Computed values

Within PBE0-D3(BJ)//ωB97X-D3(BJ), the gas-phase dissociative electron attachment e⁻ + Ta(NtBu)(NMe2)3 → Ta(NtBu)(NMe2)2⁻ + NMe2 (remark: not checked against measurements) is found to have a thermochemical threshold at 0 K of 3.44 eV. Within r²SCAN-D4//ωB97X-D3(BJ), the gas-phase dissociative electron attachment e⁻ + Ru(CO)4(NMe3) → Ru(CO)4⁻ + NMe3 (remark: not checked against measurements) is found to have a thermochemical threshold at 0 K of -1.02 eV. the gas-phase dissociative electron attachment e⁻ + CuCp(CO) → Cu(CO) + Cp⁻ was studied in ωB97M-V//ωB97X-D3(BJ) (remark: not checked against measurements), where its thermochemical threshold at 0 K equals 2.03 eV. the gas-phase ion-pair formation e⁻ + AsEt → As⁻ + C2H5⁺ + e⁻ was studied in PBE0-D3(BJ)//ωB97X-D3(BJ) (remark: not checked against measurements), where its thermochemical threshold at 0 K equals 9.64 eV. the gas-phase dissociative ionization e⁻ + MoMeCl2 → MoMeCl⁺ + Cl + 2 e⁻ was studied in ωB97M-V//ωB97X-D3(BJ) (remark: not checked against measurements), where its thermochemical threshold at 0 K equals 12.05 eV. Within PBE0-D3(BJ)//ωB97X-D3(BJ), the gas-phase dissociative ionization e⁻ + (SiCl3)2O → SiCl3O + SiCl3⁺ + 2 e⁻ (parent molecule: hexachlorodisiloxane) (remark: not checked against measurements) is found to have a thermochemical threshold at 0 K of 13.59 eV. the gas-phase dissociative ionization e⁻ + GaH3(OH2) → GaH2(OH2)⁺ + H + 2 e⁻ was studied in CCSD(T)//ωB97X-D3(BJ) (remark: not checked against measurements), where its thermochemical threshold at 0 K equals 9.30 eV. the gas-phase ion-pair formation e⁻ + MoO(OH)2 → MoO(OH)⁺ + OH⁻ + e⁻ was studied in ωB97M-V//ωB97X-D3(BJ) (remark: not checked against measurements; a ground state's spin is unsure), where its thermochemical threshold at 0 K equals 10.55 eV. the gas-phase dissociative ionization e⁻ + Hf(tBu)(OMe)3 → Hf(tBu)(OMe)2⁺ + OCH3 + 2 e⁻ was studied in PBE0-D3(BJ)//ωB97X-D3(BJ) (remark: not checked against measurements), where its thermochemical threshold at 0 K equals 10.60 eV. Within PBE0-D3(BJ)//ωB97X-D3(BJ), the gas-phase dissociative ionization e⁻ + MoCl4Br → MoCl3Br + Cl⁺ + 2 e⁻ (remark: not checked against measurements) is found to have a thermochemical threshold at 0 K of 14.84 eV. Within CCSD(T)//ωB97X-D3(BJ), the IrS + S⁻ channel of DEA to gaseous IrS2 (remark: not checked against measurements; some of this molecule's thresholds have a large triples correction) is found to have a thermochemical threshold at 0 K of 2.06 eV. Within r²SCAN-D4//ωB97X-D3(BJ), the gas-phase dissociative electron attachment e⁻ + Si(OMe)(OEt) → Si(OMe) + OEt⁻ (remark: not checked against measurements) is found to have a thermochemical threshold at 0 K of 3.00 eV. Within r²SCAN-D4//ωB97X-D3(BJ), the gas-phase dissociative ionization e⁻ + BF3(NHMe2) → BF3 + HNMe2⁺ + 2 e⁻ (remark: not checked against measurements) is found to have a thermochemical threshold at 0 K of 9.15 eV. Within r²SCAN-D4//ωB97X-D3(BJ), the gas-phase dissociative ionization e⁻ + AuMe(PMe3) → Au(PMe3)⁺ + CH3 + 2 e⁻ (remark: not checked against measurements) is found to have a thermochemical threshold at 0 K of 8.72 eV. Within PBE0-D3(BJ)//ωB97X-D3(BJ), the gas-phase dissociative electron attachment e⁻ + Sn(OH)(acac) → Sn(OH)⁻ + acac (acac: acetylacetonato) (remark: not checked against measurements) is found to have a thermochemical threshold at 0 K of 2.94 eV. the dipolar dissociation (DD) channel e⁻ + WClBr4 → Cl⁻ + [WBr4]⁺ + e⁻ (gas phase) was studied in B2GP-PLYP-D3(BJ)//ωB97X-D3(BJ) (remark: not checked against measurements), where its thermochemical threshold at 0 K equals 6.91 eV. Within r²SCAN-D4//ωB97X-D3(BJ), the gas-phase dissociative electron attachment e⁻ + MnO2F → MnOF + O⁻ (remark: not checked against measurements; a ground state's spin is unsure) is found to have a thermochemical threshold at 0 K of 3.24 eV. the gas-phase dissociative electron attachment e⁻ + SnMe3Br → SnMe3⁻ + Br was studied in ωB97M-V//ωB97X-D3(BJ) (remark: not checked against measurements), where its thermochemical threshold at 0 K equals 2.09 eV. the gas-phase dissociative ionization e⁻ + ZnCl(dmp) → ZnCl + dmp⁺ (rearranged) + 2 e⁻ (dmp: 3-dimethylaminopropyl) was studied in ωB97M-V//ωB97X-D3(BJ) (remark: not checked against measurements), where its thermochemical threshold at 0 K equals 8.53 eV. Within ωB97M-V//ωB97X-D3(BJ), the gas-phase dissociative electron attachment e⁻ + Si(nPr)F2 → SiF2 + nPr⁻ (remark: not checked against measurements) is found to have a thermochemical threshold at 0 K of 1.54 eV. the gas-phase ion-pair formation e⁻ + ZrCp(OH)3 → Zr(OH)3⁺ + Cp⁻ + e⁻ was studied in ωB97M-V//ωB97X-D3(BJ) (remark: not checked against measurements), where its thermochemical threshold at 0 K equals 8.49 eV. Within B2GP-PLYP-D3(BJ)//ωB97X-D3(BJ), the gas-phase ion-pair formation e⁻ + TaF4(OtBu) → TaF3(OtBu)⁺ + F⁻ + e⁻ (remark: not checked against measurements) is found to have a thermochemical threshold at 0 K of 8.98 eV. the gas-phase dissociative electron attachment e⁻ + nPrNH2 → CH3CH2CH2NH + H⁻ (parent molecule: propylamine) was studied in ωB97M-V//ωB97X-D3(BJ) (remark: not checked against measurements), where its thermochemical threshold at 0 K equals 3.41 eV. Within PBE0-D3(BJ)//ωB97X-D3(BJ), the gas-phase ion-pair formation e⁻ + c-Si6H12 → H11Si6⁺ (SMILES [SiH]1[SiH2][SiH2][SiH2][SiH2][SiH2]1) + H⁻ + e⁻ (parent molecule: cyclohexasilane) (remark: not checked against measurements) is found to have a thermochemical threshold at 0 K of 9.35 eV.